DFT results

S1 Se1 Ti1 (space group R3m, rhombohedral) by PBE+D3(BJ) → ⟨v_F⟩ 1.917 10⁵ m/s
hcp Co (space group P63/mmc, hexagonal) by GGA-PBEsol (remark: doubtful) → ⟨v_F⟩ 3.611 10⁵ m/s
Co1 Fe1 (space group R-3m, rhombohedral) by GGA-PBEsol → ⟨v_F⟩ 2.907 10⁵ m/s, highest spin magnetic moment among all atomic sites 2.442 Bohr magnetons [lab value: Fe0.5Co0.5 (alloy): ordered moment 2.9 μB (for Fe, neutron diffraction)]
hcp Gd (space group P63/mmc, hexagonal) by r²SCAN → ⟨v_F⟩ 4.430 10⁵ m/s, highest spin magnetic moment among all atomic sites 7.092 Bohr magnetons [lab value: ordered moment 6.44 μB (single crystal, for Gd, local 4f moment by spin density integration, below saturation at unstated measurement temperature, excludes conduction electron polarization, polarized neutron diffraction)]
Au2 Pd1 (space group I4/mmm, tetragonal) by GGA-PBEsol → ⟨v_F⟩ 8.268 10⁵ m/s
Ag by DFT-LDA → ⟨v_F⟩ 14.12 10⁵ m/s
Hf1 N2 Zr1 (space group P-6m2, hexagonal) by optB88-vdW (remark: doubtful) → ⟨v_F⟩ 4.717 10⁵ m/s
NaCl-type CeS by revPBE → ⟨v_F⟩ 1.310 10⁵ m/s
TiMoN2 (space group P-3m1) by GGA-PBE → ⟨v_F⟩ 3.576 10⁵ m/s
Ho1 N1 (space group Fm-3m, cubic) by GGA-PBEsol → ⟨v_F⟩ 0.583 10⁵ m/s, highest spin magnetic moment among all atomic sites 3.844 Bohr magnetons [lab value: ordered moment 8.9 μB (rock salt, for Ho)]
Ti2SeS (space group Imm2) by GGA-PBE → ⟨v_F⟩ 2.155 10⁵ m/s
Al2 As1 Sb1 (space group Cm, monoclinic) by GGA-PBEsol (remark: doubtful) → ⟨v_F⟩ 9.296 10⁵ m/s
Au3Cu (space group Pm-3m) by r²SCAN → ⟨v_F⟩ 8.969 10⁵ m/s
Pt1 Te2 (space group P-3m1, trigonal) by GGA-PBEsol (remark: doubtful) → ⟨v_F⟩ 5.409 10⁵ m/s
L10 PdAu (space group P4/mmm, tetragonal) by r²SCAN → ⟨v_F⟩ 5.743 10⁵ m/s
Cu3Pt (space group Pm-3m) by DFT-LDA (remark: doubtful) → ⟨v_F⟩ 6.217 10⁵ m/s
MoAg (space group P21/m) by r2SCAN+SOC (remark: doubtful) → ⟨v_F⟩ 5.033 10⁵ m/s
Hf1 N1 (space group P63/mmc, hexagonal) by GGA-PBEsol (remark: doubtful) → ⟨v_F⟩ 5.093 10⁵ m/s
Eu1 O2 Sr1 (space group P4/mmm, tetragonal) by r²SCAN → ⟨v_F⟩ 1.194 10⁵ m/s, highest spin magnetic moment among all atomic sites 6.682 Bohr magnetons
As1 Bi1 In1 Sb1 (space group R3m, rhombohedral) by DFT-LDA (remark: doubtful) → ⟨v_F⟩ 9.549 10⁵ m/s
Ca1 Ge1 (space group Cmcm, orthorhombic) by GGA-PBE (remark: doubtful) → ⟨v_F⟩ 3.814 10⁵ m/s
Pt1 Te1 (space group P63/mmc, hexagonal) by r²SCAN (remark: doubtful) → ⟨v_F⟩ 6.514 10⁵ m/s
C1 Ge3 (space group R3m, rhombohedral) by GGA-PBE (remark: doubtful) → ⟨v_F⟩ 4.476 10⁵ m/s
CoPd3 (space group Pm-3m) by r2SCAN+rVV10 (remark: doubtful) → ⟨v_F⟩ 2.222 10⁵ m/s